With r²SCAN+rVV10, we obtain for orthorhombic CrAsSe₃ in Pnma (remark: without LO-TO splitting) a maximum zone-center phonon frequency (no LO-TO splitting) of 288 1/cm.
Calculations on MgNb4O10 in P1 with r2SCAN meta-GGA (remark: without LO-TO splitting) yield a maximum zone-center phonon frequency (no LO-TO splitting) of 839 1/cm.
With r2SCAN meta-GGA, we obtain for ilmenite-type lithium metaarsenate in R-3 (remark: without LO-TO splitting) a maximum zone-center phonon frequency (no LO-TO splitting) of 742 1/cm.
With r2SCAN meta-GGA, we obtain for Ba3Si6O9N4 in P3 (remark: without LO-TO splitting) a maximum zone-center phonon frequency (no LO-TO splitting) of 1045 1/cm.